| crystal | space group | system | functional | result |
|---|---|---|---|---|
| CoRuP2 | P21/m | (011) surface, no spin | r²SCAN | specific surface energy 1.31 J m-2 |
| B10Bi5O24Tl | P-1 | - | HSE06+D3 | computed band gap Eg 3.25 eV |
| Mg3In2SnTe8 | P-4 | - | HSE06 | computed band gap Eg 1.13 eV |
| ZnBeTe2 | P-4m2 | interstitial H | the study of a defect (r2SCAN+rVV10, against HSE06's band edges) | ΔHf of the defect at EF = E_VBM + Eg/2 in its most favorable growth limit 1.53 eV |